Simulation summary

Formula, Functional, Remark, "300 °C reverse rate constant per site at unit coverages, log10(k/s⁻¹)"
the reaction IrCp(CO)2* + H* → Ir(CO)2* + CpH* on Ir(100), harmonic transition-state theory on optB88-vdW//rev-vdW-DF2, "the same calculation in rev-vdW-DF2 missed its lab check on barriers; the path may rise further; only an estimate, as no saddle converged", 2.5